We ran PET-OMat-S (machine-learned potential) on Cd2Zn3S2Se3 (R3m) and found that its ΔE_f is -0.67 eV atom⁻¹. We ran HSE on tetragonal Y3ZnAlIn (I4/mmm, No. 139) and found that its bulk modulus B_0 is 64 GPa.